Task: estimate the PBEsol result for the (100) surface of SmAu2Si2 in #139 (4.3 Å slab).
Answer: magnetic moment 1.15 μB per atom

Q: What does PBEsol give for the (110) surface of TiMnFeAl in #216 (8.2 Å slab) (remark: doubtful)?
A: The electronic DOS in a window of about ±0.2 eV centered on the Fermi energy is 0.885 states/eV per atom, the DOS spin polarization near EF is -47.19 % and the largest on-site spin moment is 2.809 μB.

Task: estimate the HISS result for AgIn2 in #225 (remark: doubtful).
Answer: electronic DOS in a window of about ±0.4 eV centered on the Fermi energy 0.306 states/eV per atom

Task: estimate the TASK result for a (100) film of PdAuAg (about 9 Å thick (on the ordered crystal's own axes), with Cd for the outermost Ag).
Answer: workfunction 4.27 eV

Task: estimate the PBEsol+D3(BJ) result for the (001) surface of BaCaSn in #62 (9.6 Å slab) (remark: doubtful: it includes the strain energy of another functional's geometry).
Answer: surface formation energy 0.92 J/m²

Q: What does PBEsol give for a neutral interstitial O atom in In7AlP8 in #42 (32-atom host supercell)?
A: The theoretical largest gap near EF is 0.891 eV and the theoretical energy separation between the highest filled and lowest empty states is 0.891 eV.

Task: estimate the PET-MAD-S 1.6+D3(BJ) (machine-learned potential) result for Zn2Sn2As3Sb in #1.
Answer: volume 26.3 Å³/atom

Q: What does HSEsol give for the (010) surface of Co6Ni3Cu in #38 (12.3 Å slab) (remark: doubtful: the run may have ended in a false, metastable or unconverged electronic or spin state)?
A: The workfunction is 4.29 eV.

Q: What does rev-vdW-DF2 give for Bi2Sb2Ga2Te9 in #12 (remark: doubtful: the average over energy may be far from the value at the Fermi level itself, and can even change the other way)?
A: The electronic DOS in a window of about ±0.4 eV centered on the Fermi energy is 0.328 states/eV per atom.

Q: What does HISS give for a Hf atom occupying a Ta lattice site (next to 7 Al, 5 Cu, 1 Ta and 3 W) in Ta3WCu4Al4 in #8 (on 1 of 9 sublattice sites)?
A: The electronic DOS in a window of about ±0.4 eV centered on the Fermi energy is 0.284 states/eV per atom.

Task: estimate the HSE12s result for the (100) surface of Zn5S2Te3 in #119 (6.2 Å slab).
Answer: VBM depth below vacuum 5.68 eV

Q: What does rMS-RPBEl give for a neutral missing P atom (site 4 of 8) in Ta3Nb5P8 in #8 (32-atom supercell, elemental reference states) (remark: doubtful: it includes the strain energy of another functional's geometry)?
A: The formation energy E_f is 4.28 eV.

Task: estimate the PBEsol result for the (100) surface of PdNiGeSi in #31 (10.0 Å slab).
Answer: surface formation energy 1.55 J/m²

Task: estimate the PBEsol result for Hf5NbN6 in #155.
Answer: electronic DOS in a window of about ±0.4 eV centered on the Fermi energy 0.282 states/eV per atom, GH 170.6 GPa, aggregate Young's modulus Y (VRH) 427.4 GPa, c11 553.3 GPa, c12 156.8 GPa and c13 148.3 GPa

Task: estimate the GFN1-xTB (tight binding) result for Ti2V2C3 in #12.
Answer: volume 10.0 Å³/atom

Task: estimate the vdW-DF result for TiWMo2Se4Te4 in #8.
Answer: electronic DOS in a window of about ±0.4 eV centered on the Fermi energy 0.392 states/eV per atom

Q: What does r2SCAN give for Sc2SbBi in #166?
A: The electronic DOS in a window of about ±0.4 eV centered on the Fermi energy is 0.174 states/eV per atom.

Task: estimate the HSE06 result for the (010) surface of Ga3PAs2 in Cc (11.8 Å film).
Answer: surface formation energy 0.76 J/m²

Task: estimate the r²SCAN-L result for As2OS2 in #1.
Answer: hole effective mass mh* harmonically averaged over directions 0.757 mₑ

Q: What does r2SCAN give for the (110) surface of Sc5Co4Ga in #123 (6.6 Å slab)?
A: The surface formation energy is 1.75 J/m².

Q: What does GAM give for a sheet of SbSeCl in P63mc (2 layers) (remark: doubtful)?
A: The VBM depth below vacuum is 6.59 eV.

Q: What does PBEsol give for the (001) surface of V in #223 (4.1 Å slab)?
A: The electronic DOS in a window of about ±0.2 eV centered on the Fermi energy is 1.861 states/eV per atom.

Task: estimate the MS-PBEl result for a neutral missing Cd atom (site 6 of 6) in Cd6S2Se3Te in #156 (48-atom supercell, elemental reference states) (remark: doubtful: it includes the strain energy of another functional's geometry).
Answer: formation energy E_f 2.88 eV

Q: What does r2SCAN give for N substituting for C in YRu2Zn2C in P4/mmm (1 in 4)?
A: The substitutional energy is -0.40 eV.